In the lab, Cl2Cr (Pnnm) shows an ordered moment of 3.86 μB (distorted rutile, for Cr). Within rVV10, Cl₂Cr in No. 58 is found to have a μ_spin(Cr) of 3.29 μB.
Within AM05, CCr₂Ge MAX phase is found to have a μ_spin(Cr) of 0.00 μB.
Within BLYP, hexagonal CrH in No. 194 is found to have a μ_spin(Cr) of 0.00 μB.
Cr₂N in No. 162 was studied in r²SCAN0, where its μ_spin(Cr) equals 2.76 μB.